| compound | space group | case | functional | remark | result |
|---|---|---|---|---|---|
| F on O's site in amorphous InGaZnO4 (cooled at 270 K/ps) | - | charge +1, as a fluoride ion, with F bonded to Ga at 1.92 Å, Zn at 2.16 Å, Zn at 2.17 Å | r2SCAN | a learned potential made the glass | maximum harmonic wavenumber ν̃_max of the defect atoms, host held fixed 421 1/cm; q_Bader of that F -0.80 e |
| wurtzite aluminum nitride | - | point defect Cᵢ, spin magnetic moments of 0 and 1 μB in charge states +4 and +3, respectively | HSE06 | one charge is never the lowest (negative U); the same atoms are lower as another defect; an unsure charge correction; other motions may carry the capture; such barriers missed their lab check, and real ones can be far lower | Marcus activation energy for electron capture by the defect in charge state +4 1.69 eV |
| W | Im-3m | interstitial N | LAK + defect scattering theory | spin-orbit coupling would change it | dilute-limit defect resistivity per at.% 11.7 μΩ cm per at.% |
| HCHO* dissociation to HCO* + H* on the CoAl(110) surface exposing both Al and Co | - | - | harmonic transition-state theory on rev-vdW-DF2 | this method missed its lab check on barriers | log10(k_1/s⁻¹), forward step, T = 200 °C 13.0; log10(k_1/s⁻¹), forward step, T = 300 °C 13.1; log10(k_1/s⁻¹), forward step, T = 400 °C 13.1; common logarithm of the rate constant of the back reaction in s⁻¹ per site, at 300 °C and unit coverages 7.6; log10 of the reactive sticking coefficient at 300 °C 0.0 |
| gas-phase dissociative ionization e⁻ + WO2(OH)(OtBu) → WO2(OtBu) + OH⁺ + 2 e⁻ | - | - | PBE0-D3(BJ)//ωB97X-D3(BJ) | not checked against measurements | thermodynamic threshold (T = 0 K) 17.97 eV |
| B–Ti pair (neutral atoms, isolated) | - | lowest state found, impact parameter b = 0, vs. E_cm | scalar-relativistic CCSD(T) | not checked against measurements | distance of closest approach at 1 eV 1.423 Å; distance of closest approach at 3 eV 1.310 Å; distance of closest approach at 10 eV 1.119 Å; distance of closest approach at 100 eV 0.701 Å; distance of closest approach at 300 eV 0.4964 Å; distance of closest approach at 1000 eV 0.3066 Å |
| single gas-phase pair of neutral Pd atoms | - | lowest electronic state identified | scalar-relativistic r2SCAN | - | energy separation of the two lowest-lying electronic configurations found at an internuclear distance of 0.45 Å 0.01 eV; energy separation of the two lowest-lying electronic configurations found at an internuclear distance of 0.5 Å 0.66 eV; energy separation of the two lowest-lying electronic configurations found at an internuclear distance of 0.6 Å 0.78 eV; energy separation of the two lowest-lying electronic configurations found at an internuclear distance of 0.7 Å 0.03 eV; energy separation of the two lowest-lying electronic configurations found at an internuclear distance of 0.8 Å 0.39 eV; energy separation of the two lowest-lying electronic configurations found at an internuclear distance of 0.9 Å 0.01 eV |
| wurtzite Al₀.₆₇Sc₀.₃₃N with 8.33% B on the cation sublattice | - | (0001) film, ε_xx = ε_yy = 0%, single SQS cell (Al₂₈Sc₁₆B₄N₄₈) | r2SCAN+rVV10 | - | average Born dynamical charge of Al transverse to the c axis 2.64 e; average Born effective charge of Al along the c axis 2.76 e; average Born dynamical charge of Sc transverse to the c axis 3.11 e; average Born effective charge of Sc along the c axis 3.37 e; average Born dynamical charge of B transverse to the c axis 2.38 e; average Born effective charge of B along the c axis 2.46 e |
| gaseous RhCl4⁺ | - | singlet, cation of: rhodium tetrachloride | ωB97X-D3(BJ) | - | net atomic charge of rhodium in the Hirshfeld scheme 0.64 e; net charge on each Cl atom from Hirshfeld population analysis 0.09 e |
| gas-phase ion-pair formation e⁻ + SiH2(OiPr) → SiH2⁻ + OiPr⁺ (rearranged) + e⁻ | - | - | r2SCAN-D4//ωB97X-D3(BJ) | not checked against measurements | thermodynamic threshold (T = 0 K) 8.23 eV |
| cubic copper (Cu) | #225 | Zr_Cu-O_i pair, separated by 4.14 Å, 1 host atom adjacent to both, 6 Cu around O, 108-site supercell | RPBE on rescaled r2SCAN geometries | not checked against measurements | pair binding energy (positive when binding is favorable) 0.062 eV |
| F/a-Al₂O₃ at 7.2 F atoms nm⁻² | - | O atom (bonded to H and C; donating an H bond to F) of intact adsorbed HCOOH, adsorbate coverage of 0.90 per nm² | r2SCAN ΔSCF on r2SCAN+rVV10 geometries | not checked against measurements; one small patch, and a learned potential made the glass; the surface is metastable, as it has a lower form | initial-state part of the O 1s shift (relative to O bonded to H and C in gaseous HCOOH) 1.82 eV |